DFT results

Crystal & Symmetry & Theory & Result \\
\hline
Ga2 Ni1 Tm1 & Cmcm, #63 & r2SCAN meta-GGA & lightness in the CIE L*a*b* color space 78; a* value 3; b* 7; C*$_{ab}$ 8 \\
Ag2 Ca8 Pd3 & Cmmm, #65 & r2SCAN meta-GGA & DOS at E$_{F}$ 0.43 per eV per atom \\
Pt1 Rh1 Te2 & R3m, #160 & r2SCAN+rVV10 & number of electrons in occupied 5d states per Pt atom 8.9; occupied Pt 5d band center relative to the Fermi level -3.41 eV; number of electrons in occupied 4d states per Rh atom 8.4; occupied Rh 4d band center relative to the Fermi level -2.21 eV; number of electrons in occupied 5s states per Te atom 1.8; occupied Te 5s band center relative to the Fermi level -11.75 eV \\
Au1 Ga1 La1 Ni3 & P2/m, #10 & r2SCAN meta-GGA & elastic stiffness constant C$_{44}$ 41.2 GPa; elastic stiffness constant C$_{55}$ 46.9 GPa; elastic stiffness constant C$_{66}$ 68.5 GPa; elastic stiffness constant C$_{15}$ 8.6 GPa; elastic stiffness constant C$_{25}$ -1.5 GPa; elastic stiffness constant C$_{35}$ -11.5 GPa \\
K1 Pr1 S4 Si1 & P2$_{1}$, #4 & r2SCAN+rVV10 & elastic stiffness constant C$_{11}$ 64.6 GPa; elastic stiffness constant C$_{12}$ 14.9 GPa; elastic stiffness constant C$_{13}$ 15.7 GPa; elastic stiffness constant C$_{22}$ 56.9 GPa; elastic stiffness constant C$_{23}$ 10.2 GPa; elastic stiffness constant C$_{33}$ 42.4 GPa \\
NaSb5O8 & P-1 & r2SCAN meta-GGA & elastic stiffness constant C$_{24}$ 13.4 GPa; elastic stiffness constant C$_{25}$ 2.4 GPa; elastic stiffness constant C$_{26}$ 5.1 GPa; elastic stiffness constant C$_{34}$ 8.0 GPa; elastic stiffness constant C$_{35}$ -8.9 GPa; elastic stiffness constant C$_{36}$ 5.5 GPa \\
Cl2 Fr1 K1 O8 & R$\bar{3}$m, #166 & HSE06 hybrid DFT & calculated lowest direct bandgap 7.68 eV; calculated band-gap energy (incl. SOC) 7.67 eV; calculated direct band gap with SOC 7.67 eV \\
C$_{10}$H$_{12}$MoO$_{2}$S$_{4}$ & P$\bar{1}$, #2 & r2SCAN+rVV10 & d$_{NN}$(H–C) 1.09 Å; d$_{NN}$(C–O) 1.15 Å; shortest C–C distance 1.37 Å; d$_{NN}$(C–S) 1.71 Å; d$_{NN}$(Mo–C) 1.99 Å \\